Computed values

r²SCAN run on Ir3In2Sn2 [#12] finished: tin 5s occupation number per atom = 1.4, DOS-weighted average of E − EF over occupied Sn 5s states = -7.61 eV, tin 5p occupation number per atom = 2.5, DOS-weighted average of E − EF over occupied Sn 5p states = -3.69 eV
r2SCAN shifted to the HSE06 gap run on HoOCl [#129] finished: no(589 nm) = 2.02, RI at 589 nm (along c) = 1.98
r²SCAN run on EuHgPb [#186] finished: average Bader volume per Eu atom = 22.6 Å3, average Bader volume per Hg atom = 31.0 Å3, average Bader volume per Pb atom = 33.9 Å3
r2SCAN+rVV10 run on BaSrZnSe3 [Pnma] finished: average volume per atom = 27.9 A^3/atom
r²SCAN run on SrNiZn2 [#166] finished: Drude plasma frequency = 5.26 eV, RMS Fermi velocity = 6.69 ×10⁵ m/s, ρ0 × λ = 13.0 ×10⁻¹⁶ Ω m², lowest plasma frequency ωp = 2.54 eV, ωp,max = 6.19 eV, resistivity–mean free path product along the best axis = 9.81 ×10⁻¹⁶ Ω m²
r²SCAN run on Mg14ZnSb [#38] finished: interband imaginary permittivity ε″ at 3 eV = 4.3, interband imaginary permittivity ε″ at 5 eV = 0.96
r²SCAN run on YAu3Ga2 [#12] finished: average volume per atom = 18.9 A^3/atom
r²SCAN run on Zr2FeCo [#123] finished: magnetization = 0.23 T, spin polarization P at the Fermi energy = 33 %
r²SCAN run on Y5NiAu4 [#123] finished: C11 = 141 GPa, C12 = 65.4 GPa, C13 = 72.7 GPa, C33 = 139 GPa, C44 = 30.4 GPa, C66 = 33.5 GPa
r²SCAN run on CaGa3 [#194] finished: mean atoms-in-molecules (AIM) charge on Ca = 1.35 e, mean atoms-in-molecules (AIM) charge on Ga = -0.45 e
r²SCAN run on Ag2PbP2O7 [#2] finished: dNN(P–O) = 1.51 angstrom, dNN(Ag–O) = 2.30 angstrom, dNN(Pb–O) = 2.34 angstrom
r2SCAN+rVV10 run on Tl2ScNpS4 [#10], recoil-free γ-ray resonance absorption by neptunium-237 finished: Np isomer shift relative to NpAl2 = 17 mm/s